First-principles data

FeCoPd2P2 (space group P-4m2, tetragonal), lithium substituting for palladium, 1 out of 8 / r2SCAN+SOC / substitutional energy -0.53 eV